formula & system & method & remark & result \\
\hline
a-GaZnO (Ga:Zn = 1:5) & O atom (bonded to 1 Ga and 3 Zn; 3.45 Å from the defect) at interstitial H (charge -1; as a hydroxyl; nearest metals Ga at 2.2 Å, Ga at 2.5 Å, Zn at 2.6 Å, Zn at 2.6 Å and Zn at 2.9 Å) & LAK on r2SCAN geometries & such values missed their lab check; a learned potential made the glass; it may ionize in a larger cell; metals trap two of the electrons, and in HSE06 such forms are almost never as stable as charge +1 & quadrupole coupling C_Q of ¹⁷O -2.31 MHz \\
amorphous InGaZnO$_4$ quenched at 3 K/ps & O atom (bonded to 1 In, 1 Ga and 2 Zn; 2.93 Å from the defect) at an O vacancy (charge 0; the missing O was bonded to 1 In, 1 Ga and 1 Zn; nearest metals Ga at 1.6 Å, Zn at 1.6 Å, In at 1.9 Å, Ga at 3.5 Å and Ga at 3.6 Å) & r2SCAN & such values missed their lab check; a learned potential made the glass; the sign means little, as η is near 1 & quadrupole coupling C_Q of ¹⁷O 0.76 MHz; field-gradient asymmetry η 0.92 \\